compound, space group, case, functional, remark, result
the reaction CH3CH* → CH2CH* + H* on Ni(111), -, -, harmonic transition-state theory on rev-vdW-DF2, this method missed its lab check on barriers, "log10 of the forward rate constant in s⁻¹ (200 °C) 8.1; log10 of the forward rate constant in s⁻¹ (300 °C) 8.9; log10 of the forward rate constant in s⁻¹ (400 °C) 9.5; log10 of the backward rate constant in s⁻¹ (300 °C, per site at unit coverages) 7.9"
a-SiO₂ (4.1 OH/nm²), -, "reaction O-H* + Ru(PhEt)(Et-chd) → O-Ru(PhEt)(Et-chd·H)* (Ru(PhEt)(Et-chd) = (1-ethyl-1,4-cyclohexadiene)(ethylbenzene)ruthenium) at a full inhibitor layer of acetic acid (bound by AcOH + OH* → C2H3O2* + H2O; 3.4 per nm²), less one molecule per cell,, surface cell area 1.45 nm²", HSE06-D3(BJ)//r2SCAN+rVV10, not checked against measurements; a spectator ligand has slipped on or left its metal; one patch of a glass that a learned potential made; the slab has a lower form, reaction energy (from the separated reactants to the adsorbed products) 0.29 eV
gaseous trimethylgallium (GaMe3), -, "C atom (bonded to 3 H and Ga; one of 3 alike), isolated molecule", r2SCAN on r2SCAN+rVV10 geometries, -, "Bader charge of C (ground state) -0.43 e; Bader charge of C (with the core hole, counting its charge) -1.20 e"
Mo₂N, "I4₁/amd, #141", "unsupported nanowire of diameter 0.46 nm with its axis along [100], made, 6 atoms per unit cell, composition Mo₄N₂, T = 300 K, transport along the wire axis", PBEsol + non-self-consistent spin-orbit coupling on rescaled r2SCAN geometries, "not checked against measurements; run without spin, though it may be magnetic", ballistic conductance 2.34 G₀; ballistic conductance per cross-sectional area 1.09 ×10¹⁵ S/m²; ratio to the bulk's ballistic conductance per area 1.16; ratio to the bulk's conductivity (at the same constant relaxation time) 1.21
CH₂C_ads → CHC_ads + H_ads on silicon-terminated Mo₅Si₃(110), -, -, RPBE//rev-vdW-DF2, "the barrier may be too low, as DFT didn't follow the whole path", activation barrier from the adsorbed reactant 1.28 eV
cyclo[CH₂CH₂CH₂CH₂CH₂CH]* → cyclo[CH₂CH₂CH₂CH₂CHCH]* + H* on Rh(111), -, -, rev-vdW-DF2, this method missed its lab check, activation barrier from the adsorbed reactant 0.50 eV
Cr₂B, "I4/mcm, #140", structure optimized with r2SCAN, PBEsol + Boltzmann transport with a constant mean free path, the same calculation in r2SCAN missed its lab check; the lattice has imaginary phonons at 295 K in one or more functionals; a component's sign depends on the scattering that is assumed; so anisotropic that a polycrystal's value can lie far from the mean, ordinary weak-field Hall coefficient at 295 K (negative if electron-like) (field along a) -1.41 ×10⁻¹⁰ m³/C; ordinary weak-field Hall coefficient at 295 K (negative if electron-like) (field along c) 0.204 ×10⁻¹⁰ m³/C; ordinary weak-field Hall coefficient at 295 K (negative if electron-like) (averaged over directions) -0.873 ×10⁻¹⁰ m³/C
3C-SiC, -, "point defect Ru(Si), most stable geometry for each charge state", HSE06, not checked against measurements, transition level above the valence band top at a hydrostatic volume change of -1.5% (+1/0) 0.818 eV; transition level above the valence band top at a hydrostatic volume change of +1.5% (+1/0) 0.780 eV; transition level above the valence band top at -2% biaxial strain in the (001) plane in the most favourable orientation (+1/0) 0.793 eV; transition level above the valence band top at +2% biaxial strain in the (001) plane in the most favourable orientation (+1/0) 0.641 eV; transition level above the valence band top at -1% strain under uniaxial stress along [110] in the most favourable orientation (+1/0) 0.751 eV; transition level above the valence band top at +1% strain under uniaxial stress along [110] in the most favourable orientation (+1/0) 0.756 eV
rock-salt MgO with 2 Be for Mg in 16 formula units, -, "one quasi-random cell, (001) film at -2% biaxial strain, space group P1, pseudocubic axes a ≤ b", PBEsol, the same calculation in PBEsol on the r2SCAN+rVV10 structure missed its lab check, optical permittivity along a 3.16; optical permittivity along b 3.19; optical permittivity along c 3.22
pre-reaction complex of the gas-phase oxidative addition PtCl₂(CO)₂ + N₂H₄ → Pt(NH₂)₂Cl₂(CO)₂, -, multiplicity = 1, r2SCAN-D4//ωB97X-D3(BJ), not checked against measurements, enthalpy at 298 K relative to the separated reactants -29.4 kJ/mol
α-Si₃N₄, -, point defect Agᵢ, HSE06, a lower state may be missing; a charge may not be stable; this method missed its lab check on levels, emission width at 300 K (hole capture at charge 0) 0.63 eV
"near-interfacial V_O defect with one H atom added, a-SiO₂ on a-InGaZnO₄, model #2", -, 6.6 angstroms inside the InGaZnO₄ (amorphous) from interface 1, HISS, one site in one model; a nearby site is lower; a lower state of another sort isn't counted; a lower structure may be missing; the passivant doesn't stay bonded at the defect; includes a wider rearrangement of the stack; its depth differs with its charge; not checked against measurements, passivation reaction energy (negative if exothermic) exchanging atoms with H2 molecules (Fermi level at mid-gap of amorphous InGaZnO4) -3.81 eV
V interstitial in a-Ru₅₀Ta₅₀, -, "inserted into the largest voids, then relaxed, average over sites", r2SCAN, not checked against measurements; a learned potential made the glass, solution energy (against bulk V) 0.21 eV; solution energy at the easiest hop's saddle (against bulk V) 1.56 eV
gas-phase ion-pair formation e⁻ + GaMe2(AsH3) → GaMe2⁻ + AsH3⁺ + e⁻, -, -, B2GP-PLYP-D3(BJ)//ωB97X-D3(BJ), not checked against measurements, thermochemical threshold energy at 0 K 8.96 eV
Ge(110) with a single hydrogen atom chemisorbed on each first-layer germanium atom, -, "etch step (*Ge)(*GeH)2GeF + HF(g) + HF(g) → (*Ge)(*GeH)GeF2 + *GeH2 + HF(g) (HF breaking the Ge-Ge chain bond, with a second HF as the proton's relay), cell area 1.36 nm²", transition-state theory on r2SCAN+rVV10, this method missed its lab check on barriers, "log10 of the rate constant of crossing the barrier in s⁻¹ (from the adsorbed state, 25 °C) -22.8; log10 of the rate constant of crossing the barrier in s⁻¹ (from the adsorbed state, 250 °C) -7.8; log10 of the rate constant of crossing the barrier in s⁻¹ (from the adsorbed state, 600 °C) 0.2"
"Hf(OEt)4 adsorbed on Ru(0001), with a full layer of H in fcc hollows", -, "coverage 0.63 per nm², reacted: HfC8H21O4 (with H from the surface, on Ru)", r2SCAN+rVV10, "not checked against measurements; counts from the monomer, though the vapour can be largely dimers; other products may be lower", reactive adsorption energy from the gas (negative if exothermic) -1.17 eV
wurtzite AlN co-doped with Li (2.08% of cation sites) and Hf (4.17% of cation sites), -, "σ = 0, single SQS configuration, Al₄₅Hf₂LiN₄₈", LDA, the same calculation in r2SCAN+rVV10 missed its lab check, optical permittivity perpendicular to c 4.62; optical permittivity along c 4.88
zircon-type HfSiO₄, -, "point defect Mgᵢ, most stable configuration on the diffusion path", HSE06, not checked against measurements, "relaxation volume (charge +2, Fermi level at the valence band top) 8.6 Å³; relaxation volume (charge +2, Fermi level at the conduction band bottom) 16.5 Å³"
[Bi(C₂H₈N₂)(H₂O)₅]³⁺(aq), -, "distorted pentagonal bipyramidal, singlet, ligand bound by 2 amine N; ligand, in any protonation state: ethylenediamine", ωB97M-V/SMD//B3LYP-D4 with no outer waters, -, lowest Wiberg bond order from Bi to the ligand's amine N 0.45; highest Wiberg bond order from Bi to the ligand's amine N 0.48; lowest Wiberg bond order from Bi to water 0.16; highest Wiberg bond order from Bi to water 0.26
"CH₃OH(a) → CH₃(a) + OH(a), NiAl(110), Al/Ni termination", -, -, harmonic transition-state theory on r2SCAN+rVV10//rev-vdW-DF2, the same calculation in rev-vdW-DF2 missed its lab check on barriers; a structure isn't fully relaxed, "log10 of the forward rate constant in s⁻¹ (200 °C) 2.2; log10 of the forward rate constant in s⁻¹ (300 °C) 4.3; log10 of the forward rate constant in s⁻¹ (400 °C) 5.8; log10 of the backward rate constant in s⁻¹ (300 °C, per site at unit coverages) -1.6; log10 of the reaction probability per collision from the gas (300 °C) -4.9"
bcc Mo(211) under a thin melt-quenched Ru layer, -, "33×10¹⁸ atoms/m² layer, arithmetic mean of 2 samples, lateral supercell area 146 Å²", r2SCAN, "not checked against measurements; a learned potential made the layer; so thin a layer can crystallize, which makes the result depend on the cell; the samples are probably one ordered structure", fraction of reflected electrons that keep their in-plane wavevector 0.54; fraction of electrons reflected into another band 0.36
c-In₂O₃, -, "point defect V(O), charge +1, spin 1/2, about C1 symmetry, nucleus: O with 4 In at 2.15 to 2.28 Å, 2.15 Å from the atom with the most spin", PBEsol on HSE06 geometries, "probably depends on the cell's size; the sign means little, as η is near 1", quadrupole coupling eQVzz/h of ¹⁷O -1.53 MHz
Rh adatom on free-standing single-layer 1H-MoS₂ with a 21.8° tilt boundary of 5- and 7-fold rings containing Mo-Mo bonds, -, -, r2SCAN+rVV10, not checked against measurements; leaving the opening costs more, barrier to pass through the sheet from where it lands 1.48 eV
otherwise H-terminated Si(001)-(2×1) with rebonded SB steps, -, "reaction SiCl4(g) → SiCl3* + Cl* (dissociative adsorption) at the two atoms of the upper terrace's last dimer (bare Si and bare Si), 4.73 nm² supercell", transition-state theory on rev-vdW-DF2//r2SCAN+rVV10, r2SCAN+rVV10 missed its lab check on barriers; a barrierless path may exist, "log10 of the rate of crossing the barrier in s⁻¹ (from the gas at 1 Torr, per free site, 400 °C) 1.2; log10 of the rate of crossing the barrier in s⁻¹ (from the gas at 1 Torr, per free site, 600 °C) 1.4; log10 of the rate of crossing the barrier in s⁻¹ (from the gas at 1 Torr, per free site, 800 °C) 1.6; log10 of the rate of crossing the barrier in s⁻¹ (from the gas at 1 Torr, per free site, 1000 °C) 1.7; log10 of the rate constant of crossing the barrier in s⁻¹ (from the adsorbed state, 400 °C) 9.4; log10 of the rate constant of crossing the barrier in s⁻¹ (from the adsorbed state, 600 °C) 10.1"
bare r-SnO₂(110) (r = rutile), -, "top Sn atom (originally bonded to 5 O) carrying 3 CH3COO (the surface has 3 H on its O atoms), 1.29 nm² supercell", r2SCAN+rVV10, a state may be metastable; sensitive to the slab's thickness, Bader charge of the Sn atom 2.57 e; total Bader charge of the ligands -2.00 e; outward displacement of the Sn atom 1.27 Å; length of the Sn atom's shortest bond to the surface 2.13 Å; number of the Sn atom's remaining bonds to the surface 4
substitutional Cl at the O site in a-InGaZnO with In:Ga:Zn = 1:3:6, -, "on O site, pre-defect bond distances 1.83 Å to Ga and 1.94/1.94/2.40 Å to Zn", HSE06 (relaxed in HSE06), a learned potential made the glass; not checked against measurements; one site in one model, "reaction energy of filling the O vacancy (negative if favourable) (from ½Cl2, charge 0 when empty and +1 when filled, Fermi level at the conduction band minimum) -1.04 eV; reaction energy of filling the O vacancy (negative if favourable) (from ½Cl2, charge +2 when empty and +1 when filled, Fermi level at the conduction band minimum) -1.63 eV"
isolated Pd adatom at a close-packed step edge of W(110), -, -, transition-state theory on RPBE with r2SCAN+rVV10's prefactor, the same calculation in r2SCAN+rVV10 missed its lab check on barriers, rate per path of descending the step by a hop (25 °C) 39 s⁻¹; rate per path of descending the step by a hop (100 °C) 4900 s⁻¹; rate per path of descending the step by a hop (250 °C) 1.2e+06 s⁻¹; rate per path of descending the step by a hop (400 °C) 2.7e+07 s⁻¹
CoAl, Pm-3m, "free-standing 4.99 nm thick (110) film, 25 atomic layers, 300 K, current along [001]", r2SCAN on rescaled PBEsol geometries, not checked against measurements, ballistic conductance per width 28.2 G₀/nm; ballistic conductance per cross-sectional area 0.438 ×10¹⁵ S/m²; ratio to the bulk's ballistic conductance per area 1.05; ratio to the bulk's conductivity (at the same constant relaxation time) 0.856
W substituting for Si at the coincidence interface of tetragonal WSi2(110) with Si-terminated 3C-SiC(111), -, "energetically preferred site, antisite coverage of one per 0.71 nm², surface unit cells matched 4:9, relative rotation 0.2°, -1.7% and -2.5% strain on SiC", r2SCAN, "an idealized interface, with no sites tried inside the SiC", shortest W-C distance from the antisite atom 2.37 Å; shortest W-Si distance from the antisite atom 2.54 Å; shortest W-W distance from the antisite atom 2.62 Å; Bader charge of the W antisite atom 0.46 e; Hirshfeld magnetic moment of the W antisite atom 0.00 μB; Voronoi volume of the W antisite atom 14.5 Å³
additional C atom in a-WSi₂, -, "in one cell, at the highest saddle of the easiest endless path, with nearby atoms W 1.95, W 1.97, W 2.24, W 2.38 Å away", r2SCAN, a learned potential made the glass, imaginary vibrational frequency of C in the fixed host (lowest of three modes) 233 cm⁻¹; vibrational frequency of C in the fixed host (middle of three modes) 402 cm⁻¹; vibrational frequency of C in the fixed host (highest of three modes) 921 cm⁻¹
the gas-phase dissociative ionization e⁻ + SnMe3(vinyl) → SnMe3 + C2H3⁺ + 2 e⁻, -, -, PBE0-D3(BJ)//ωB97X-D3(BJ), not checked against measurements, thermochemical threshold energy at 0 K 11.90 eV
bare TiSi₂ (001) substrate (C54 phase), -, "O atom (bonded to Si and Ti of the surface) of reacted N2O (split into N2 (on Ti) and O (on Si and Ti)), surface coverage 0.64 nm⁻²", RPBE ΔSCF on r2SCAN+rVV10 geometries, "not checked against measurements; the thin slab distorts; the surface is metastable, as it has a lower form; other products may be lower", "core-level O 1s binding-energy shift (relative to O bonded to N in gaseous N2O, after adding the adsorbate-free surface's work function) -8.12 eV"